First-principles data

At the DFT-PBEsol level, RbLiHgSe₂ (space group I4̄m2, tetragonal) (remark: doubtful) shows a mean electronic dielectric constant ε∞ of 6.977 and an orientationally averaged refractive index in the long-wavelength limit of 2.641.